With PBEsol, we obtain for ordered Hg0.5Cd0.5Se0.75Te0.25 [Pm, no. 6] a mean bond length between the Hg site and its 4 nearest neighbours of 2.690 Å.
With r2SCAN+rVV10, we obtain for ordered HgGaS1.5Se0.5 [Cm, no. 8] a mean bond length between the Hg site and its 4 nearest neighbours of 2.588 Å.
With r²SCAN, we obtain for Rb2SnHg2Te4 [C2/m, no. 12] a mean bond length between the Hg site and its 4 nearest neighbours of 2.911 Å.
Calculations on ordered Hg0.25Zn0.75Se0.5Te0.5 [Pm, no. 6] with HSE06 yield a mean bond length between the Hg site and its 4 nearest neighbours of 2.709 Å.
With r²SCAN, we obtain for Hg3SSeTe [Cm, no. 8] a mean bond length between the Hg site and its 4 nearest neighbours of 2.700 Å.
With r²SCAN, we obtain for ordered Hg0.75Zn0.25Se0.75Te0.25 [Pm, no. 6] a mean bond length between the Hg site and its 4 nearest neighbours of 2.707 Å.
Calculations on ordered HgS0.75Te0.25 [Cm, no. 8] with r²SCAN yield a mean bond length between the Hg site and its 4 nearest neighbours of 2.646 Å.
With r²SCAN, we obtain for ordered Hg0.5Zn0.5Se0.75Te0.25 [Pm, no. 6] a mean bond length between the Hg site and its 4 nearest neighbours of 2.680 Å.
Calculations on ordered Hg0.6Zn0.4S0.2Te0.8 [Cm, no. 8] with r²SCAN yield a mean bond length between the Hg site and its 4 nearest neighbours of 2.774 Å.
With r²SCAN, we obtain for Hg3BiClI2 [Pm, no. 6] a mean bond length between the Hg site and its 4 nearest neighbours of 2.927 Å.